{"compound": "H at an interstitial site in low-density amorphous InGaZnO4, ρ = 5.53 g cm⁻³", "system": "N = 168 atoms, sample 2", "method": "HSE06 (relaxed in HSE06) + transition-state theory with r2SCAN prefactors", "remark": "a learned potential made the glass; the activation energy is too high, to judge by measurements", "log10 of the defect's diffusivity in cm²/s (charge +1, at 100 °C)": -19.4, "log10 of the defect's diffusivity in cm²/s (charge +1, at 200 °C)": -15.5, "log10 of the defect's diffusivity in cm²/s (charge +1, at 300 °C)": -13.0, "log10 of the defect's diffusivity in cm²/s (charge +1, at 400 °C)": -11.3}